Task: estimate the HSE06 with spin-orbit coupling result for orthorhombic Ba2InSbSe5 [Cmc21].
Answer: valley splitting energy at the top of the valence band with the HSE06 hybrid functional 16 meV and difference between the minimum direct gap and the fundamental gap (HSE06+SOC) 0.57 eV